PBEsol gives the (010) surface of Au3In2Sb [C2/m] (5.2 Å film) a mean nearest-neighbour distance of 2.827 Å, a vertical distance between the film's topmost and bottommost nuclei of 3.092 Å and a separation of the closest pair of atoms of 2.815 Å. PBE+D3(BJ) predicts that a sheet of TiSSe [P3m1] (2 layers) has a mean nearest-neighbour distance of 2.454 Å, a thickness d from the bottommost to the topmost atom of 8.783 Å and a mean layer spacing of 5.784 Å. PBEsol predicts that a (001)-oriented surface of rock-salt LaAs (thickness t = 15.3 Å) has a mean nearest-neighbour distance of 3.011 Å, a vertical distance between the film's topmost and bottommost nuclei of 12.16 Å and a separation of the closest pair of atoms of 2.971 Å. PBEsol gives a (111)-oriented surface of Co$_{3}$Fe [Pm$\bar{3}$m, No. 221] (thickness t = 4.0 Å) a mean nearest-neighbour distance of 2.386 Å, a vertical distance between the film's topmost and bottommost nuclei of 1.950 Å and a separation of the closest pair of atoms of 2.380 Å. PBE gives a (10$\bar{1}$0)-oriented surface of 2H delafossite GaCuO$_{2}$ (thickness t = 10.5 Å) a mean nearest-neighbour distance of 1.892 Å, a vertical distance between the film's topmost and bottommost nuclei of 9.558 Å and a separation of the closest pair of atoms of 1.864 Å. PBE predicts that a (010)-oriented surface of NbW$_{2}$Mo [Imm2, No. 44] (thickness t = 9.1 Å) has a mean nearest-neighbour distance of 2.710 Å, a vertical distance between the film's topmost and bottommost nuclei of 6.851 Å and a separation of the closest pair of atoms of 2.673 Å. LDA predicts that a (11$\bar{2}$0)-oriented surface of ordered In$_{0.5}$Ga$_{0.5}$P$_{0.25}$As$_{0.75}$ [R3m, No. 160] (thickness t = 6.1 Å) has a mean nearest-neighbour distance of 2.442 Å, a vertical distance between the film's topmost and bottommost nuclei of 4.784 Å and a separation of the closest pair of atoms of 2.332 Å. PBEsol predicts that a (101)-oriented surface of TiSb$_{2}$ [I4/mcm, No. 140] (thickness t = 4.3 Å) has a mean nearest-neighbour distance of 2.770 Å, a vertical distance between the film's topmost and bottommost nuclei of 3.369 Å and a separation of the closest pair of atoms of 2.760 Å. PBE gives a (100)-oriented surface of β-GaAlO$_{3}$ [C2/m, No. 12] (thickness t = 17.7 Å) a mean nearest-neighbour distance of 1.864 Å, a vertical distance between the film's topmost and bottommost nuclei of 15.87 Å and a separation of the closest pair of atoms of 1.824 Å. PBEsol gives a (11$\bar{2}$0)-oriented surface of LiFeN [P6$_{3}$mc, No. 186] (thickness t = 7.3 Å) (remark: doubtful) a mean nearest-neighbour distance of 1.850 Å, a vertical distance between the film's topmost and bottommost nuclei of 6.167 Å and a separation of the closest pair of atoms of 1.713 Å. PBEsol gives a (10$\bar{1}$0)-oriented surface of NiFe [R$\bar{3}$m, No. 166] (thickness t = 5.7 Å) a mean nearest-neighbour distance of 2.412 Å, a vertical distance between the film's topmost and bottommost nuclei of 4.832 Å and a separation of the closest pair of atoms of 2.392 Å. PBEsol predicts that a (0001)-oriented surface of Mn$_{3}$Ir [P6$_{3}$/mmc, No. 194] (thickness t = 6.0 Å) (remark: doubtful) has a mean nearest-neighbour distance of 2.406 Å, a vertical distance between the film's topmost and bottommost nuclei of 3.925 Å and a separation of the closest pair of atoms of 2.376 Å. PBE gives a (001)-oriented surface of MnTe$_{2}$ [Pa$\bar{3}$, No. 205] (thickness t = 6.4 Å) a mean nearest-neighbour distance of 2.706 Å, a vertical distance between the film's topmost and bottommost nuclei of 5.117 Å and a separation of the closest pair of atoms of 2.688 Å. PBEsol gives a (110)-oriented surface of Li$_{2}$ScAg$_{2}$ [C2/m, No. 12] (thickness t = 3.5 Å) a mean nearest-neighbour distance of 2.629 Å, a vertical distance between the film's topmost and bottommost nuclei of 3.931 Å and a separation of the closest pair of atoms of 2.574 Å. PBE gives a (100)-oriented surface of ordered Ta$_{0.5}$Nb$_{0.5}$N [Imm2, No. 44] (thickness t = 8.9 Å) a mean nearest-neighbour distance of 2.158 Å, a vertical distance between the film's topmost and bottommost nuclei of 7.246 Å and a separation of the closest pair of atoms of 2.050 Å. PBEsol gives a (110)-oriented surface of AlRhCo$_{2}$ [Pmmm, No. 47] (thickness t = 8.4 Å) a mean nearest-neighbour distance of 2.489 Å, a vertical distance between the film's topmost and bottommost nuclei of 6.812 Å and a separation of the closest pair of atoms of 2.447 Å. PBE predicts that a (11$\bar{2}$0)-oriented surface of TaSiC$_{2}$ [P3m1, No. 156] (thickness t = 4.8 Å) has a mean nearest-neighbour distance of 1.895 Å, a vertical distance between the film's topmost and bottommost nuclei of 3.357 Å and a separation of the closest pair of atoms of 1.813 Å. PBEsol gives a (10$\bar{1}$0)-oriented slab of MnPdGe (thickness ~10 Å, Pt replacing the outermost Pd atoms) a mean nearest-neighbour distance of 2.533 Å, a thickness d from the bottommost to the topmost atom of 8.489 Å and a distance from a substituent to the closest unsubstituted atom of the slab of 2.428 Å. PBE+D3(BJ) predicts that a two-dimensional crystal of ordered PtS$_{0.5}$Se$_{0.5}$Te [P3m1, No. 156] (layer number N = 1) has a mean nearest-neighbour distance of 2.574 Å, a thickness d from the bottommost to the topmost atom of 7.830 Å and a cell parameter a of 3.861 Å. PBEsol predicts that a (110)-oriented surface of PtNiSi$_{2}$ [P4mm, No. 99] (thickness t = 9.2 Å) has a mean nearest-neighbour distance of 2.343 Å, a vertical distance between the film's topmost and bottommost nuclei of 7.106 Å and a separation of the closest pair of atoms of 2.277 Å. PBE predicts that a (010)-oriented surface of ordered W$_{0.5}$Mo$_{0.5}$GeSi [Amm2, No. 38] (thickness t = 4.6 Å) has a mean nearest-neighbour distance of 2.550 Å, a vertical distance between the film's topmost and bottommost nuclei of 3.101 Å and a separation of the closest pair of atoms of 2.485 Å. PBE predicts that a (100)-oriented surface of Sc$_{4}$O$_{3}$Se$_{2}$S [C2, No. 5] (thickness t = 4.4 Å) has a mean nearest-neighbour distance of 2.170 Å, a vertical distance between the film's topmost and bottommost nuclei of 3.676 Å and a separation of the closest pair of atoms of 1.937 Å. r2SCAN+D3(BJ) predicts that a sheet of InGa2Se3 [Cm] (1 layer) has a mean nearest-neighbour distance of 2.500 Å, a thickness d from the bottommost to the topmost atom of 5.172 Å, a cell parameter a of 3.833 Å and a b-axis lattice constant of 19.94 Å. PBEsol predicts that a (11$\bar{2}$0)-oriented surface of RuCoAl$_{4}$ [R$\bar{3}$m, No. 166] (thickness t = 4.0 Å) has a mean nearest-neighbour distance of 2.345 Å, a vertical distance between the film's topmost and bottommost nuclei of 2.260 Å and a separation of the closest pair of atoms of 2.312 Å. r2SCAN gives the (10-10) surface of wurtzite GaSb [P63mc] (15.2 Å film) a mean nearest-neighbour distance of 2.632 Å, a vertical distance between the film's topmost and bottommost nuclei of 13.06 Å and a separation of the closest pair of atoms of 2.571 Å. PBE gives a (001)-oriented slab of NbC (thickness ~11 Å, Hf replacing the outermost Nb atoms) a mean nearest-neighbour distance of 2.206 Å, a thickness d from the bottommost to the topmost atom of 9.055 Å and a distance from a substituent to the closest unsubstituted atom of the slab of 2.191 Å. PBEsol predicts that a (111)-oriented surface of Fe [Fm$\bar{3}$m, No. 225] (thickness t = 9.8 Å) (remark: doubtful) has a mean nearest-neighbour distance of 2.351 Å, a vertical distance between the film's topmost and bottommost nuclei of 7.732 Å and a separation of the closest pair of atoms of 2.337 Å. PBEsol gives the (11-20) surface of GaAlP2 [R3m] (7.7 Å film) a mean nearest-neighbour distance of 2.332 Å, a vertical distance between the film's topmost and bottommost nuclei of 6.239 Å and a separation of the closest pair of atoms of 2.319 Å. PBEsol predicts that a (110)-oriented surface of NbN [I4$_{1}$md, No. 109] (thickness t = 6.1 Å) has a mean nearest-neighbour distance of 2.120 Å, a vertical distance between the film's topmost and bottommost nuclei of 4.953 Å and a separation of the closest pair of atoms of 2.100 Å. PBE+D3(BJ) gives a two-dimensional crystal of Mo$_{3}$SSe$_{3}$Te$_{2}$ [Cm, No. 8] (layer number N = 1) a mean nearest-neighbour distance of 2.526 Å, a thickness d from the bottommost to the topmost atom of 3.715 Å, a cell parameter a of 3.337 Å and a b-axis lattice constant of 17.25 Å. PBEsol gives a (11$\bar{2}$0)-oriented surface of Ru$_{4}$Co$_{3}$ [R$\bar{3}$m, No. 166] (thickness t = 5.2 Å) a mean nearest-neighbour distance of 2.436 Å, a vertical distance between the film's topmost and bottommost nuclei of 3.696 Å and a separation of the closest pair of atoms of 2.414 Å. PBEsol predicts that a (010)-oriented surface of TiPdSi$_{2}$ [Pmc2$_{1}$, No. 26] (thickness t = 14.3 Å) has a mean nearest-neighbour distance of 2.427 Å, a vertical distance between the film's topmost and bottommost nuclei of 13.58 Å and a separation of the closest pair of atoms of 2.354 Å.